We ran r2SCAN on LiY$_{2}$AgS$_{4}$ (space group C2/m) and found that its static k value is 24.7.
When CaI3(SCN) (space group P-1) is calculated with derived from perturbation theory for the dielectric response (r2SCAN), the in-plane birefringence Δn is 0.975.
When SbSeS (space group P3m1) is calculated with PBEsol, the ω$_{log}$ is 9.7 meV, the London penetration depth λ$_{L}$ in the clean limit is 75 nm, the clean-limit coherence length is 26 nm, the superconducting gap anisotropy on the Fermi surface is 37 % and the λ⟨ω²⟩ is 220 meV².
We ran HSE06 on TbOBr (space group R$\bar{3}$m) (remark: 4f levels left out) and found that its calculated electronic band gap is 4.83 eV.
We ran r2SCAN on YPt$_{2}$In (space group Fm$\bar{3}$m) and found that its net magnetization is 0.00 μ_B/atom.
We ran HSE06 on Bi(C$_{2}$O$_{4}$)(OH) (space group Pnma) and found that its volume is 12.2 A^3/atom.
When ScGa$_{2}$Cl$_{4}$F (space group P4/mmm) is calculated with r2SCAN+rVV10, the net magnetization is 0.00 μ_B/atom.
We ran isotropic Eliashberg theory in PBEsol on Y$_{2}$AsTe$_{3}$ (space group P$\bar{4}$m2) and found that its superconducting T$_{c}$ within the isotropic approximation to Eliashberg theory is 0.0 K.